* InSn2Te3 (space group #164): optB86b-vdW E_form -0.28 eV atom⁻¹
* GaAl3Sb4 (space group #215): HSEsol E_form -0.25 eV atom⁻¹
* TlPr3O6 (space group #206): DFT (r2SCAN) E_form -2.81 eV atom⁻¹
* InAlSb2 (space group #115): hybrid DFT (HSE06) E_form -0.25 eV atom⁻¹
* RbAuPb2 (space group #63): DFT (r2SCAN) E_form -0.30 eV atom⁻¹
* Pt3S4 (space group #166): optB86b-vdW E_form -0.35 eV atom⁻¹
* Cu2ZnSiTe2S2 (space group #5): hybrid DFT (HSE06) E_form -0.47 eV atom⁻¹
* MoZn2Ga (space group #123): DFT (r2SCAN) E_form -0.05 eV atom⁻¹
* CaIn2F8 (space group #12): optB86b-vdW E_form -2.97 eV atom⁻¹
* PbCu2CdTe2S2 (space group #5): r2SCAN+rVV10 E_form -0.29 eV atom⁻¹
* Sr2Cu5Al5 (space group #38): DFT (r2SCAN) E_form -0.29 eV atom⁻¹
* Bi24O33(AsO4)2 (space group #16): DFT (r2SCAN) E_form -1.33 eV atom⁻¹